HfSn₂O₆ (No. 65) was studied in the study of doping limits (r2SCAN, against HSE06's band edges), where its Fermi-level limit for hole doping, measured upward from the top of the valence band equals 0.68 eV and its n-type Fermi-level pinning position below the conduction band edge equals -1.31 eV.
Y₃CuSnS₇ (No. 173) was studied in the study of doping limits (r2SCAN, against HSE06's band edges), where its Fermi-level limit for hole doping, measured upward from the top of the valence band equals 0.44 eV, its n-type Fermi-level pinning position below the conduction band edge equals 0.81 eV and its doping limit (lesser of n-type and p-type) equals 0.44 eV.
Within the study of doping limits (r2SCAN, against HSE06's band edges), Cu₇InAl₆O₁₄ (No. 148) is found to have a Fermi-level limit for hole doping, measured upward from the top of the valence band of -0.51 eV and an n-type Fermi-level pinning position below the conduction band edge of 2.37 eV.
orthorhombic perovskite KHgF₃ was studied in the study of doping limits (r2SCAN, against HSE06's band edges), where its Fermi-level limit for hole doping, measured upward from the top of the valence band equals 0.03 eV.
CaY3ZnGaSe8 (Pmn21) was studied in the study of doping limits (r2SCAN+rVV10, against HSE06's band edges), where its Fermi-level limit for hole doping, measured upward from the top of the valence band equals 1.14 eV, its n-type Fermi-level pinning position below the conduction band edge equals 0.95 eV and its doping limit (lesser of n-type and p-type) equals 0.95 eV.
β-GaS (P63/mmc) was studied in the study of doping limits (r2SCAN+rVV10, against HSE06's band edges), where its Fermi-level limit for hole doping, measured upward from the top of the valence band equals -0.45 eV, its n-type Fermi-level pinning position below the conduction band edge equals -0.32 eV and its higher of the two doping limits, each measured into the gap from its band edge equals -0.32 eV.
delafossite CuGaO2 (R-3m) was studied in the study of doping limits (r2SCAN+rVV10, against HSE06's band edges), where its Fermi-level limit for hole doping, measured upward from the top of the valence band equals -0.72 eV and its n-type Fermi-level pinning position below the conduction band edge equals 0.72 eV.
herzenbergite (stannous sulfide) was studied in the study of doping limits (r2SCAN+rVV10, against HSE06's band edges), where its Fermi-level limit for hole doping, measured upward from the top of the valence band equals -0.44 eV and its n-type Fermi-level pinning position below the conduction band edge equals 0.08 eV.
PbHf₂GeO₈ (No. 121) was studied in the study of doping limits (r2SCAN, against HSE06's band edges), where its Fermi-level limit for hole doping, measured upward from the top of the valence band equals 1.34 eV and its n-type Fermi-level pinning position below the conduction band edge equals -0.51 eV.
Within the study of doping limits (r2SCAN, against HSE06's band edges), Zn₄PS₂Cl (No. 121) is found to have a Fermi-level limit for hole doping, measured upward from the top of the valence band of 1.13 eV and a doping limit (lesser of n-type and p-type) of 1.13 eV.
Within the study of doping limits (r2SCAN, against HSE06's band edges), CaPdO3 (P21/m) is found to have a Fermi-level limit for hole doping, measured upward from the top of the valence band of -0.24 eV and an n-type Fermi-level pinning position below the conduction band edge of -0.03 eV.
Nd₂Pd₂O₇ (No. 227) was studied in the study of doping limits (r2SCAN, against HSE06's band edges), where its Fermi-level limit for hole doping, measured upward from the top of the valence band equals 0.20 eV.
K₂MgSe₂ (No. 72) was studied in the study of doping limits (r2SCAN+rVV10, against HSE06's band edges), where its Fermi-level limit for hole doping, measured upward from the top of the valence band equals 0.07 eV and its n-type Fermi-level pinning position below the conduction band edge equals -0.14 eV.
Ba₂BiInSe₅ (No. 62) was studied in the study of doping limits (r2SCAN+rVV10, against HSE06's band edges), where its Fermi-level limit for hole doping, measured upward from the top of the valence band equals 0.09 eV, its n-type Fermi-level pinning position below the conduction band edge equals 0.60 eV and its higher of the two doping limits, each measured into the gap from its band edge equals 0.60 eV.
InTe (R3m) was studied in the study of doping limits (r2SCAN+rVV10, against HSE06's band edges), where its Fermi-level limit for hole doping, measured upward from the top of the valence band equals -0.97 eV.
Within the study of doping limits (r2SCAN+rVV10, against HSE06's band edges), Bi₂Sn₂S₅ (No. 164) is found to have a Fermi-level limit for hole doping, measured upward from the top of the valence band of 0.52 eV and an n-type Fermi-level pinning position below the conduction band edge of 0.44 eV.
Within the study of doping limits (r2SCAN+rVV10, against HSE06's band edges), CsSrSb (P4/nmm) is found to have a Fermi-level limit for hole doping, measured upward from the top of the valence band of 0.62 eV and an n-type Fermi-level pinning position below the conduction band edge of -0.51 eV.
Within the study of doping limits (r2SCAN, against HSE06's band edges), LiNbO3-type ZnSnO3 (R3c) is found to have a Fermi-level limit for hole doping, measured upward from the top of the valence band of 1.81 eV and an n-type Fermi-level pinning position below the conduction band edge of -0.87 eV.
Li₄CdGe₂TeSe₆ (No. 9) was studied in the study of doping limits (r2SCAN+rVV10, against HSE06's band edges), where its Fermi-level limit for hole doping, measured upward from the top of the valence band equals 0.97 eV, its n-type Fermi-level pinning position below the conduction band edge equals 1.14 eV and its doping limit (lesser of n-type and p-type) equals 0.97 eV.
Li2AgSc3S6 (P31m) was studied in the study of doping limits (r2SCAN, against HSE06's band edges), where its Fermi-level limit for hole doping, measured upward from the top of the valence band equals 0.42 eV, its n-type Fermi-level pinning position below the conduction band edge equals 1.33 eV and its doping limit (lesser of n-type and p-type) equals 0.42 eV.
Within the study of doping limits (r2SCAN, against HSE06's band edges), LiSm₂CuO₂Se₂ (No. 115) is found to have a Fermi-level limit for hole doping, measured upward from the top of the valence band of -0.72 eV and an n-type Fermi-level pinning position below the conduction band edge of 1.92 eV.
Within the study of doping limits (r2SCAN, against HSE06's band edges), SrGa₂SeS₃ (No. 70) is found to have a Fermi-level limit for hole doping, measured upward from the top of the valence band of 0.05 eV and an n-type Fermi-level pinning position below the conduction band edge of 0.65 eV.
CaB₂C₂ (No. 140) was studied in the study of doping limits (r2SCAN, against HSE06's band edges), where its Fermi-level limit for hole doping, measured upward from the top of the valence band equals -0.24 eV and its n-type Fermi-level pinning position below the conduction band edge equals -1.96 eV.
Cs2PdTe2 (C2/m) was studied in the study of doping limits (r2SCAN, against HSE06's band edges), where its Fermi-level limit for hole doping, measured upward from the top of the valence band equals -0.76 eV and its n-type Fermi-level pinning position below the conduction band edge equals -0.09 eV.
Within the study of doping limits (r2SCAN+rVV10, against HSE06's band edges), K₂HgSiTe₄ (No. 121) is found to have a Fermi-level limit for hole doping, measured upward from the top of the valence band of 0.32 eV and an n-type Fermi-level pinning position below the conduction band edge of -0.06 eV.
RuOsP4 (P2/m) was studied in the study of doping limits (r2SCAN+rVV10, against HSE06's band edges), where its Fermi-level limit for hole doping, measured upward from the top of the valence band equals -0.49 eV and its n-type Fermi-level pinning position below the conduction band edge equals -0.58 eV.
BaTbCuSeS2 (Pnma) was studied in the study of doping limits (r2SCAN, against HSE06's band edges), where its Fermi-level limit for hole doping, measured upward from the top of the valence band equals -0.24 eV and its n-type Fermi-level pinning position below the conduction band edge equals 0.34 eV.
Within the study of doping limits (r2SCAN, against HSE06's band edges), In₃AlO₆ (No. 148) is found to have a Fermi-level limit for hole doping, measured upward from the top of the valence band of 0.95 eV and an n-type Fermi-level pinning position below the conduction band edge of -1.39 eV.
Li₆LaSb₂As (No. 160) was studied in the study of doping limits (r2SCAN+rVV10, against HSE06's band edges), where its Fermi-level limit for hole doping, measured upward from the top of the valence band equals -0.65 eV and its n-type Fermi-level pinning position below the conduction band edge equals -0.42 eV.
Within the study of doping limits (r2SCAN+rVV10, against HSE06's band edges), K₂PdSnS₄ (No. 140) is found to have a Fermi-level limit for hole doping, measured upward from the top of the valence band of -0.11 eV, an n-type Fermi-level pinning position below the conduction band edge of 0.49 eV and a higher of the two doping limits, each measured into the gap from its band edge of 0.49 eV.
AgMg₂GaSe₄ (No. 31) was studied in the study of doping limits (r2SCAN, against HSE06's band edges), where its Fermi-level limit for hole doping, measured upward from the top of the valence band equals 0.72 eV, its n-type Fermi-level pinning position below the conduction band edge equals 0.55 eV and its doping limit (lesser of n-type and p-type) equals 0.55 eV.
Within the study of doping limits (r2SCAN, against HSE06's band edges), CdZn₃Sn₄N₈ (No. 81) is found to have a Fermi-level limit for hole doping, measured upward from the top of the valence band of 1.49 eV and an n-type Fermi-level pinning position below the conduction band edge of -1.49 eV.